Computed values

Formula	Symmetry	Case	Method	Result
Mn2CoGe	Imm2	at 300 K	r²SCAN	median heat-carrier MFP 7.5 nm; median group velocity of heat-carrying phonons 2.7 km/s; median heat-carrier lifetime 2.8 ps
O1 Pb1	Pmn2₁, #31	300 K	r²SCAN+rVV10	single-grain lattice thermal conductivity κ_l (a axis, 100 nm grain) 5.3 W/(m K); intragrain lattice thermal conductivity along b for a grain size of 100 nm 0.74 W/(m K); intragrain lattice thermal conductivity along c for a grain size of 100 nm 3.8 W/(m K)
Gd1 P1 S1	Pnma, #62	300 K	r²SCAN	v_median of heat carriers along the axis of largest κ 2.0 km/s; median relaxation time τ of the heat carriers in the direction of maximum thermal conductivity 13 ps
Eu1 F4 Mg1	Cmcm, #63	-	HSE	high-frequency dielectric constant ε_∞ 2.22; refractive index 1.49; birefringence δ 0.036; normal-incidence reflectance below the band gap 0.039; electronic dipole polarizability 5.56 Å³ per formula unit